First-principles data

At the r²SCAN-D4//ωB97X-D3(BJ) level, the gas-phase dissociative electron attachment e⁻ + MoCpH(CO)3 → MoCp(CO)3⁻ + H (remark: not checked against measurements) shows a thermodynamic threshold energy at 0 K of 0.18 eV.
At the PBE0-D3(BJ)//ωB97X-D3(BJ) level, the gas-phase dissociative ionization e⁻ + ZrCl4(NCMe) → ZrCl3(NCMe) + Cl⁺ + 2 e⁻ (NCMe: acetonitrile) (remark: not checked against measurements) shows a thermodynamic threshold energy at 0 K of 17.55 eV.
According to r²SCAN-D4//ωB97X-D3(BJ), the gas-phase dissociative ionization e⁻ + GaMeF → GaMe⁺ + F + 2 e⁻ (remark: not checked against measurements) has a thermodynamic threshold energy at 0 K of 11.97 eV.
According to ωB97M-V//ωB97X-D3(BJ), the gas-phase dissociative electron attachment e⁻ + Rh(acac)(chd) → Rh(chd)⁻ + acac (acac: acetylacetonato, chd: 1,3-cyclohexadiene) (remark: not checked against measurements) has a thermodynamic threshold energy at 0 K of 4.12 eV.
At the r²SCAN-D4//ωB97X-D3(BJ) level, the gas-phase dissociative ionization e⁻ + Hf(SiCl3)Cl3 → Hf(SiCl3)Cl2 + Cl⁺ + 2 e⁻ (remark: not checked against measurements) shows a thermodynamic threshold energy at 0 K of 18.50 eV.
At the CCSD(T)//ωB97X-D3(BJ) level, the gas-phase ion-pair formation e⁻ + SeH(OiPr) → Se(OiPr)⁺ + H⁻ + e⁻ (remark: not checked against measurements) shows a thermodynamic threshold energy at 0 K of 10.64 eV.
According to PBE0-D3(BJ)//ωB97X-D3(BJ), the electron-induced loss of a singly charged hydrogen cation from gas-phase H$_{2}$Se leaving neutral SeH and 2 free electrons (remark: not checked against measurements) has a thermodynamic threshold energy at 0 K of 16.87 eV.
At the r²SCAN-D4//ωB97X-D3(BJ) level, the dipolar dissociation (DD) channel e⁻ + AsOCl$_{2}$ → O⁻ + [AsCl$_{2}$]⁺ + e⁻ (gas phase) (remark: not checked against measurements) shows a thermodynamic threshold energy at 0 K of 10.67 eV.
At the r²SCAN-D4//ωB97X-D3(BJ) level, the reaction BOCl(g) + e⁻ → BO⁻(g) + Cl(g) (remark: not checked against measurements) shows a thermodynamic threshold energy at 0 K of 2.77 eV.
According to B2GP-PLYP-D3(BJ)//ωB97X-D3(BJ), the gas-phase ion-pair formation e⁻ + Si(iBu)F2 → Si(iBu)F⁺ + F⁻ + e⁻ (remark: not checked against measurements) has a thermodynamic threshold energy at 0 K of 9.98 eV.
At the PBE0-D3(BJ)//ωB97X-D3(BJ) level, the gas-phase dissociative electron attachment e⁻ + Sn(acac) → Sn + acac⁻ (acac: acetylacetonato) (remark: not checked against measurements; an atom's spin-orbit lowering may be too small) shows a thermodynamic threshold energy at 0 K of 0.86 eV.
According to r²SCAN-D4//ωB97X-D3(BJ), the gas-phase dissociative ionization e⁻ + HfCl2(NH3) → HfCl(NH3)⁺ + Cl + 2 e⁻ (remark: not checked against measurements) has a thermodynamic threshold energy at 0 K of 10.90 eV.